Computed values

DFT-r2SCAN run on AmMo2O7F (P2/c) finished: Am 6d orbital occupancy per atom = 1.0, centroid of the occupied Am 6d PDOS (E_VBM = 0) = -5.31 eV, Am 5f orbital occupancy per atom = 6.1, centroid of the occupied Am 5f PDOS (E_VBM = 0) = -0.67 eV, Mo 4d orbital occupancy per atom = 3.4, centroid of the occupied Mo 4d PDOS (E_VBM = 0) = -5.77 eV
r2SCAN+rVV10 run on C28H18N6O10Zn2 (P-1) finished: stiffness coefficient c45 = 1.3 GPa, stiffness coefficient c46 = 1.8 GPa, stiffness coefficient c56 = 1.4 GPa